Calculated properties

Crystal	Space group	Case	Method	Average volume per atom [Å³/atom]
InGaTeSe	Ima2	-1% uniaxial strain along [100]	DFT (PBEsol)	26.5